Simulation summary

Calculations on carbon substituting for silicon with added hydrogen close to the interface of SiO2 with the (0001) and (000-1) faces of 4H-SiC (depth 3.8 Å in the 4H-SiC, SiO2 on C-face (000-1), interface 2) with HSE06 (remark: one site in one model; the passivant doesn't stay bonded at the defect; not checked against measurements) yield a binding energy (positive if bound) relative to interstitial H 7.0 Å into the 4H-SiC (Fermi level at the VBM of 4H-SiC) of 1.63 eV and a binding energy (positive if bound) relative to interstitial H 7.0 Å into the 4H-SiC (Fermi level at mid-gap of 4H-SiC) of 1.77 eV.